Simulation summary

We ran HSE06 ΔSCF on r²SCAN+rVV10 geometries on a surface O atom (bonded to 2 Hf, and to Mo of the adsorbate; 0.1 Å below the adsorbate-free surface's top heavy atom) beside intact adsorbed MoF6 on aminated monoclinic HfO2(001), with 3.8 bridging NH2 and 3.8 bridging OH per nm² (coverage 0.95 per nm²) (remark: its lab check passed, but had no case like this; the surface is metastable, as it has a lower form; at best metastable, as a reacted form is lower; less sure, as electrons probably drifted into a level that the hole pulls down) and found that its O 1s core ionization energy (relative to the vacuum level of the surface with no adsorbate, calibrated using one experimental peak) is 536.13 eV and its ΔEB(O 1s) relative to the substrate line is 1.44 eV. When a surface O atom (bonded to H and Zn, and to Zr of the adsorbate; donating an H bond to O; 0.6 Å above the adsorbate-free surface's top heavy atom) beside the adsorbed product of the step O-H* + ZrCp(NMe2)3 → O-Zr(C5H5)(NMe2)2* + HNMe2 on hydroxyl-terminated wurtzite ZnO(0001) with bridging OH at a surface density of 5.6 nm⁻² (adsorbate coverage of 0.92 per nm²) is calculated with HSE06 ΔSCF on r²SCAN+rVV10 geometries (remark: its lab check passed, but had no case like this; the slab has an unscreened polarization field; the slab's own field lowers the top's lines by roughly 0.2 eV against the substrate's; the product may have lower forms), the O 1s core ionization energy (relative to the vacuum level of the surface with no adsorbate, calibrated using one experimental peak) is 533.68 eV and the ΔEB(O 1s) relative to the substrate line is 0.56 eV. When an O atom (bonded to C, and to Zn of the surface) of intact adsorbed acetic acid on bare zinc-blende ZnS(110) (adsorbate coverage of 0.82 per nm²) is calculated with PBEsol ΔSCF on r²SCAN+rVV10 geometries (remark: its lab check passed, but had no case like this), the O 1s core ionization energy (relative to the vacuum level of the surface with no adsorbate, calibrated using one experimental peak) is 538.06 eV. When a surface O atom (bonded to H and Si, and to Ti of the adsorbate; 3.3 Å below the adsorbate-free surface's top heavy atom) beside intact adsorbed TiF4 on α-cristobalite SiO2(101) with 2.4 OSiMe3 and 2.4 OH per nm² (coverage 0.61 per nm²) is calculated with HSE06 ΔSCF on r²SCAN+rVV10 geometries (remark: its lab check passed, but had no case like this; one of several forms of this termination), the O 1s core ionization energy (relative to the vacuum level of the surface with no adsorbate, calibrated using one experimental peak) is 538.89 eV and the ΔEB(O 1s) relative to the substrate line is 1.66 eV. When an O atom (in C12H10Co2O6; bonded to C; one of 5 alike) of reacted dicobalt hexacarbonyl tert-butylacetylene (rearranged) on OH-terminated m-ZrO2(-111) (4.5 bridging OH nm⁻²) (adsorbate coverage of 0.75 per nm²) is calculated with PBEsol ΔSCF on r²SCAN+rVV10 geometries (remark: its lab check passed, but had no case like this; other products may be lower; less sure, as electrons probably drifted into a level that the hole pulls down), the O 1s core ionization energy (relative to the vacuum level of the surface with no adsorbate, calibrated using one experimental peak) is 538.73 eV and the ΔEB(O 1s) relative to the substrate line is 3.90 eV. When a surface O atom (bonded to 2 H and Al; donating an H bond to O; 0.3 Å below the adsorbate-free surface's top heavy atom) beside intact adsorbed EtOH on hydroxylated α-Al2O3(0001), with 5.1 terminal OH and 5.1 bridging OH per nm² (coverage 0.73 per nm²) is calculated with HSE06 ΔSCF on r²SCAN+rVV10 geometries (remark: a bond of the surface opens), the O 1s core ionization energy (relative to the vacuum level of the surface with no adsorbate, calibrated using one experimental peak) is 539.82 eV and the ΔEB(O 1s) relative to the substrate line is 3.33 eV. We ran PBEsol ΔSCF on r²SCAN+rVV10 geometries on an O atom (in C5H12AlO; bonded to C and Al, and to 2 Ta of the surface) of reacted AlMe2(OiPr) (split into C5H12AlO (on Ta) and H (on Ta)) on bare Ta(110) slab (adsorbate coverage of 0.81 per nm²) (remark: its lab check passed, but had no case like this; other products may be lower) and found that its O 1s BE (vs. EF, one-point calibration to experiment) is 532.34 eV. We ran HSE06 ΔSCF on r²SCAN+rVV10 geometries on an O atom (in C4H10AlO; bonded to C and Al, and to Ga of the surface; accepting an H bond from O) of the adsorbed product of the step O-H* + AlMe2(OiPr) → O-AlMe(OiPr)* + CH4 on (010) β-Ga2O3 hydroxylated to 5.8 bridging and 5.8 terminal OH/nm² (adsorbate coverage of 0.73 per nm²) (remark: its lab check passed, but had no case like this; the product may have lower forms) and found that its O 1s core ionization energy (relative to the vacuum level of the surface with no adsorbate, calibrated using one experimental peak) is 536.55 eV and its ΔEB(O 1s) relative to the substrate line is 0.80 eV. When an O atom (in C5CrO5; bonded to C; 5.1 Å above the adsorbate-free surface's top heavy atom) of the adsorbed product of the step Cr(CO)6 → Cr(CO)5* + CO on β-Si3N4(0001) termination carrying 6.0 NH2 + 6.0 NH per nm² (adsorbate coverage of 0.67 per nm²) is calculated with PBEsol ΔSCF on r²SCAN+rVV10 geometries (remark: its lab check passed, but had no case like this; the product may have lower forms), the O 1s core ionization energy (relative to the vacuum level of the surface with no adsorbate, calibrated using one experimental peak) is 536.80 eV. We ran HSE06 ΔSCF on r²SCAN+rVV10 geometries on an O atom (bonded to H and C, and to Al of the surface; donating an H bond to F) of intact adsorbed MeOH on AlN(0001) surface with three F atoms per four surface Al atoms (adsorbate coverage of 1.00 per nm²) (remark: its lab check passed, but had no case like this; the slab has an unscreened polarization field; the slab's own field lowers the top's lines by roughly 0.55 eV against the substrate's; a bond of the surface opens) and found that its O 1s core ionization energy (relative to the vacuum level of the surface with no adsorbate, calibrated using one experimental peak) is 540.13 eV. When an O atom (bonded to C, and to Al of the surface; one of 2 alike) of intact adsorbed CO2 on bare Al(111) slab (adsorbate coverage of 0.91 per nm²) is calculated with RPBE ΔSCF on r²SCAN+rVV10 geometries (remark: its lab check passed, but had no case like this; at best metastable, as a reacted form is lower), the O 1s BE (vs. EF, one-point calibration to experiment) is 531.08 eV. We ran PBEsol ΔSCF on r²SCAN+rVV10 geometries on a surface O atom (bonded to 3 In, and to Al of the adsorbate; 0.4 Å below the adsorbate-free surface's top heavy atom) beside the adsorbed product of the step O-H* + AlCl3 → O-AlCl2* + HCl on hydroxylated bixbyite In2O3(111) surface with 3.4 bridging OH groups per nm² (adsorbate coverage of 0.56 per nm²) (remark: its lab check passed, but had no case like this; the product may have lower forms) and found that its O 1s core ionization energy (relative to the vacuum level of the surface with no adsorbate, calibrated using one experimental peak) is 534.70 eV and its ΔEB(O 1s) relative to the substrate line is 0.65 eV. We ran r²SCAN ΔSCF on r²SCAN+rVV10 geometries on an O atom (bonded to Mo, and to Ir of the surface) of intact adsorbed MoOCl4 on Ir(111)-(2×2)-O (θ = 1/4, fcc sites) (adsorbate coverage of 0.98 per nm²) (remark: its lab check passed, but had no case like this; at best metastable, as a reacted form is lower) and found that its O 1s BE (vs. EF, one-point calibration to experiment) is 530.27 eV. We ran PBEsol ΔSCF on r²SCAN+rVV10 geometries on an O atom (in CH3O; bonded to C, and to Ge of the surface) of the adsorbed product of the step MeOH → OMe* + H* (MeOH dissociates at a bond to H) on bare Ge(100), with buckled dimers (p(2×2)) (coverage 0.78 per nm²) (remark: the product may have lower forms) and found that its O 1s core ionization energy (relative to the vacuum level of the surface with no adsorbate, calibrated using one experimental peak) is 535.87 eV.